First-principles data

[HSE06 on r2SCAN+rVV10 geometries] ZrO2:Gd,Sc (antipolar Pbca, Gd = 3.12% of cations, Sc = 3.12% of cations, compensating V_O = 1.56% of O sites), σ = 0, single SQS configuration, Zr30GdScO63 (remark: not checked against measurements; 4f levels left out): calculated band gap (counting any defect levels) = 4.89 eV